Calculated properties

Calculations on Sr2Ru2O7 (Fd-3m) with r²SCAN yield a Bader volume averaged over Sr sites of 15.6 Å³, a Bader volume averaged over Ru sites of 10.2 Å³ and a Bader volume averaged over O sites of 13.0 Å³.
Calculations on TiTaS₃ (P2₁/m, monoclinic) with r²SCAN yield a Bader volume averaged over Ti sites of 9.5 Å³, a Bader volume averaged over Ta sites of 12.8 Å³ and a Bader volume averaged over S sites of 22.1 Å³.